Calculated properties

According to r²SCAN, SrPtGe (P2_13) has a density of 8.11 g/cm³, an energy above competing phases of -93 meV/atom, a cohesive energy of 4.77 eV/atom and a states at Fermi level of 0.18 per eV per atom. At the r2SCAN+rVV10 level, BaIn4Se7 (Pc) (temperature: 300) shows a lattice thermal conductivity in its best direction at 300 K by the Boltzmann equation in r2SCAN of 0.53 W/(m K), a mean lattice thermal conductivity with one isotope of each element at 300 K by the Boltzmann equation in r2SCAN of 0.37 W/(m K), a share of the heat-carrying phonons' scattering that is by four-phonon collisions at 300 K by the Boltzmann equation in r2SCAN of 16.5 %, a free path beyond which half of the heat is carried at 300 K by the Boltzmann equation in r2SCAN of 9.8 nm, a lattice thermal conductivity along a at 300 K by the Boltzmann equation in r2SCAN of 0.52 W/(m K) and a lattice thermal conductivity along b at 300 K by the Boltzmann equation in r2SCAN of 0.29 W/(m K).